DFT results

Within r2SCAN, Nb3 Pd1 V5 (Imm2, #44) is found to have a theoretical band gap of 0.00 eV. Within LDA, Al2 Nb1 Rh1 (P4/mmm, #123) is found to have a density of states within about 0.2 eV of the Fermi level of 0.405 states/eV per atom and a mean Fermi velocity of 4.657 10⁵ m/s.